Calculated properties

Crystal	Space group	Theory	Result
La2UO6	P-3m1	LDA+U	hole effective mass m_h* harmonically averaged over directions 2.264 m_e
FeCo7	Fmmm	rMS-RPBEl	density of states N(E) averaged over approximately E_F ± 0.2 eV 0.609 states/eV per atom; spin polarization around the Fermi energy -54.24 %; maximum local spin moment 2.748 μ_B